Calculated properties

Formula; Symmetry; System; Theory; Result
Ba3Lu2O7; I4/mmm; +1% biaxial strain in the (110) plane; r2SCAN+D3(BJ)-ATM; "density of states within about 0.4 eV of the Fermi level 0.894 states/eV per atom; energy relative to the unstrained cell 2.130 meV/atom; mean in-plane stress, positive in tension 1.846 GPa"
ordered Hf0.25Zr0.75Ag2; Immm; -; DFT (r2SCAN); density of states within about 0.4 eV of the Fermi level 0.498 states/eV per atom
Ba4Ga3Si5; P3m1; -; DFT (r2SCAN); "density of states within about 0.4 eV of the Fermi level 0.384 states/eV per atom; highest zone-centre vibration of the computed cell 389.7 cm⁻¹; energy of mixing from BaSi2 and BaGa2 in the P-3m1 structure -41.44 meV/atom"
In6P3NSb2; P3m1; -; DFT (PBEsol); "density of states within about 0.4 eV of the Fermi level 0.118 states/eV per atom; shear modulus (Hill average) 23.12 GPa; Young's modulus (Hill average) 61.29 GPa; elastic constant C11 88.39 GPa; elastic constant C12 43.10 GPa; elastic constant C13 37.81 GPa"